First-principles data

Task: estimate the LDA result for orthorhombic cobalt tetraphosphide [Immm] (remark: doubtful: it includes the strain energy of another functional's geometry).
Answer: formation energy -0.04 eV/atom

Task: estimate the PBE+U result for orthorhombic V3SiO8 [I222].
Answer: theoretical gap between filled and empty bands at the mesh's k-points, which can be wider than the band gap (0 if under 0.1 eV) 0.97 eV

Q: What does PBE+D3(BJ) give for Sn2S3Se [P3m1]?
A: The theoretical band gap is 0.54 eV.

Q: What does MACE-MPA-0 (machine-learned potential) give for tetragonal CaSrSn2O6 (calcium strontium tin oxide) [P4/mmm]?
A: The elastic constant C44 is 70.74 GPa, the Poisson's ratio (Hill average) is 0.262, the longitudinal speed of sound in a polycrystal is 6.758 km/s, the transverse speed of sound in a polycrystal is 3.840 km/s and the elastic Debye temperature is 531.6 K.

Q: What does PBEsol give for In2GaAlN4 [P3m1]?
A: The theoretical band gap is 0.46 eV.

Task: estimate the PBEsol result for TiMoAl4 [Amm2] (-2% biaxial strain in the (010) plane).
Answer: volume 15.0 Å³/atom

Task: estimate the r²SCAN result for rhombohedral BaB2MnO6 [R-3c].
Answer: magnetic moment 0.30 μB/atom

Task: estimate the WC result for zinc-blende Si0.5Ge0.5 [F-43m] (-0.8% biaxial strain in the (110) plane).
Answer: theoretical band gap 0.36 eV
Measurements on Si0.5Ge0.5 (alloy, amorphous) find an optical gap of 1.43 eV (film, hydrogenated a-Si,Ge:H, about 50 at.% Ge, magnetron sputtered, Tauc plot).

Q: What does RPBE give for wurtzite aluminum arsenide?
A: The bulk modulus is 64 GPa.
Experimentally, AlAs (zincblende, F-43m) has a bulk modulus of 77 GPa.

Q: What does PBE+D3(BJ) give for trigonal Hf3ZrS3Se5 [P3m1]?
A: The lattice constant a is 3.677 Å, the lattice constant c is 23.79 Å, the density is 6.661 g/cm³, the mean distance to the nearest neighbour is 2.606 Å, the shortest distance from Se to its first shell of neighbours is 2.673 Å and the longest distance from Se to its first shell of neighbours is 2.674 Å.

Task: estimate the r²SCAN result for rhombohedral ordered Ba0.2Sr0.8 [R-3m].
Answer: lattice constant a 4.355 Å, lattice constant c 53.34 Å, density 2.774 g/cm³ and mean distance to the nearest neighbour 4.311 Å

Q: What does PBEsol give for orthorhombic ordered Ga0.25Al0.75As [Pmm2]?
A: The formation energy is -0.12 eV/atom.

Q: What does PBEsol give for alpha-silicon nitride [P31c] (+1.5% biaxial strain in the (0001) plane)?
A: The lattice constant a is 7.890 Å, the lattice constant c is 5.589 Å, the density is 3.092 g/cm³, the mean distance to the nearest neighbour is 1.742 Å, the shortest distance from N to its first shell of neighbours is 1.734 Å and the longest distance from N to its first shell of neighbours is 1.762 Å.
As measured, unstrained Si3N4 (alpha, P31c) has a = 7.766, c = 5.6 Å. As measured, unstrained Si3N4 (α hexagonal, P31c) has a density of 3.18 g/cm³ (theoretical density).

Task: estimate the GLLB-SC result for rhombohedral ordered Sn0.5Si0.5P [R3m] (remark: doubtful).
Answer: hole mass (harmonic mean over directions) 0.438 m_e

Task: estimate the HSE06@PBE result for rock-salt CaS [Fm-3m].
Answer: theoretical smallest direct gap 4.474 eV
Experiment gives it a smallest direct gap of 5.34 eV (NaCl structure, 2 K, at X).

Q: What does PBE+D3(BJ) give for BaCaMgTeO6 [F-43m] (on the lattice of BaSrMgTeO6)?
A: The hole mass (harmonic mean over directions) is 1.146 m_e.